## HfCr2Al5 [C2/m], Ti substituting for Hf, 1 in 4
r2SCAN results
a: 5.643 Å
unit cell dimension b: 5.646 Å
cell length c: 8.387 Å
⟨d_NN⟩ (dopant site, 12-fold coordination): 2.851 Å
relative change in mean atomic volume: 4.327 %

## Cu2CdGeSTe3 [Cm], (0 1 0) surface plane, d_slab = 12.7 Å
HSE06 results
E_vac − E_VBM: 5.55 eV

## Ag3PtCu2Al10 [Amm2]
r2SCAN results
electronic density of states near the Fermi level (within about 0.4 eV): 0.343 states/eV per atom
formation energy referenced to the Cmmm phases of Ag2CuAl5 and Pt2CuAl5: 9.277 meV per atom

## Ba5Hf4S13 [I4/mmm], Rb on the Ba site (site 2 of 3), sublattice concentration 1/10
r2SCAN results
a: 4.992 Å
cell length c: 45.58 Å
⟨d_NN⟩ (dopant site, 12-fold coordination): 3.566 Å
relative change in mean atomic volume: 0.150 %

## Te2SeO7, Bi on the Te site in a sheet, sublattice concentration 1/8
HISS results
theoretical max. energy gap near E_F: 3.424 eV
theoretical gap between the highest occupied and lowest unoccupied levels: 1.756 eV
cell spin magnetic moment: 1 μ_B
maximum spin magnetic moment on a single atom: 0.156 μ_B

## Y2ZnAl [Fm-3m], (110) surface, 7.5 Å film
r²SCAN+D3(BJ)-ATM+SOC results
surface energy: 1.31 J/m²

## InGa6As7 [Cm], Bi on the As site (site 5 of 7), sublattice concentration 1/21
r2SCAN results
theoretical max. energy gap near E_F: 0.361 eV
theoretical gap between the highest occupied and lowest unoccupied levels: 0.361 eV

## MgYAuCu [F-43m], Ag on the Au site, sublattice concentration 1/8
HSE06 results
substitution energy: 1.06 eV

## RuWO5 [Pmma], neutral missing O atom (next to 2 Ru), 28-site supercell
PBEsol results
electronic density of states near the Fermi level (within about 0.4 eV): 0.341 states/eV per atom

## FeIr2Pd [R3m], (11-20) surface plane, d_slab = 6.7 Å
PBEsol results
WF: 4.78 eV

## Y3Pt2Ni, (110) slab, film thickness ~12 Å, {110}-oriented with respect to the parent cubic axes, Au in place of the outermost Pt
SG4 results
remark: doubtful
electronic density of states near the Fermi level (within about 0.2 eV): 0.590 states/eV per atom

## 2H-gallium monosulfide, Re on the Ga site, sublattice concentration 1/16
LDA results
remark: doubtful
cell spin magnetic moment: 0.373 μ_B
maximum spin magnetic moment on a single atom: 0.233 μ_B

## Hf5MnRh4 [P4/mmm], (1 0 1) surface plane, d_slab = 9.4 Å
LDA results
remark: doubtful
electronic density of states near the Fermi level (within about 0.2 eV): 0.968 states/eV per atom

## Sr2MgZn [R3m], (11-20) surface plane, d_slab = 9.5 Å
HSE06 results
remark: doubtful: it includes the strain energy of another functional's geometry
surface energy: 0.51 J/m²

## dicalcium manganate [Pbam]
r²SCAN+rVV10 results
m_h* (harmonic average over directions): 2.207 m_e
maximum spin magnetic moment on a single atom: 2.689 μ_B
experimental value: Ca2MnO4 (K2NiF4 type): ordered moment 2 μB (for Mn, neutron diffraction)

## AgCu3Al3 [R3m], (11-20) surface, 4.1 Å film
r2SCAN results
theoretical electronic band gap: 0.00 eV

## Na3SbO4 [P4122]
r2SCAN results
m_e*: 0.40 m_e

## Cu3NiTe2Se2 [Cmm2]
PBEsol results
bulk modulus K: 31 GPa

## Ca4Cu [Pm-3m], Li on the Cu site, sublattice concentration 1/8
optB88-vdW results
electronic density of states near the Fermi level (within about 0.4 eV): 1.024 states/eV per atom

## ZrPtSi [P63mc], (10-10) surface, 14.6 Å film
MVS results
theoretical electronic band gap: 0.00 eV

## Ag2CdSiSeTe3 [Cm]
HSE06 results
shortest interatomic distance d_min: 2.300 Å

## CoPt4 [C2/m]
PBEsol results
electronic density of states near the Fermi level (within about 0.4 eV): 1.318 states/eV per atom
spin polarization near the Fermi level: -25.91 %
maximum spin magnetic moment on a single atom: 1.987 μ_B

## NbNi4 [Imma]
MACE-MPA-0 (machine-learned potential) results
bulk modulus K: 217 GPa

## Sc3PtNi2 [P4/mmm], (1 1 0) surface plane, d_slab = 9.0 Å
HSE06 results
WF: 3.54 eV

## Nb4Ru [R-3m]
LDA (VWN) results
theoretical electronic band gap: 0.00 eV

## YAg2Si2 [I4/mmm], neutral Si interstitial, pure-element reservoirs, 25-atom supercell
MS-PBEl results
remark: doubtful: it includes the strain energy of another functional's geometry
formation enthalpy: 3.59 eV

## Ca5SbP2 [Fmmm], Te substituting for P, 1 in 8
r²SCAN+SOC results
remark: doubtful: it includes the strain energy of another functional's geometry
substitution energy: 0.02 eV

## Ta2WPt [Ama2]
PBEsol results
electronic density of states near the Fermi level (within about 0.4 eV): 0.982 states/eV per atom
formation energy referenced to the Pm-3n phases of W3Pt and Ta3Pt: -5.233 meV per atom

## Ba2Au3CuAs4 [C222], P substituting for As (site 3 of 3), 1 in 12
PET-MAD-S 1.6 (machine-learned potential) results
substitution energy: -0.08 eV

## Ti2W2N3 [I4/mmm], neutral missing Ti atom, pure-element reservoirs, 35-atom supercell
SevenNet-l3i5 (machine-learned potential) results
formation enthalpy: 2.34 eV

## H6Cu3NiO6Cl2 [R-3m], neutral O interstitial, 36-atom cell
r²SCAN50 results
theoretical max. energy gap near E_F: 8.552 eV
theoretical gap between the highest occupied and lowest unoccupied levels: 8.552 eV
cell spin magnetic moment: 10 μ_B
maximum spin magnetic moment on a single atom: 1.840 μ_B

## Mo12Ir2PtAl [Pmm2], neutral Ir-on-Mo antisite (next to 3 Ir, 10 Mo and 1 Pt), 32-atom cell
r2SCAN results
mean radial shift ⟨Δr⟩ of the defect's first neighbours (negative if inward): -0.015 Å
largest displacement of a host atom: 0.081 Å